Computed values

The reaction [C7H8N]* + Ru(tmm)(CO)3 → [C7H8N]Ru(tmm)(CO)2* + CO (Ru(tmm)(CO)3 = tricarbonyl(trimethylenemethane)ruthenium) at a full inhibitor layer of p-toluidine (bound by toluidine → C7H8N* + ½ H2; 1.9 per nm²) on clean Ru(0001) surface (1.57 nm² cell, gas at 10 Pa) was studied in transition-state theory on rev-vdW-DF2//r2SCAN+rVV10 (remark: not checked against measurements; an unconfirmed saddle; with estimated vibrations), where its base-10 logarithm of the unimolecular rate constant from the adsorbed state in s⁻¹ at 250 °C equals -1.6.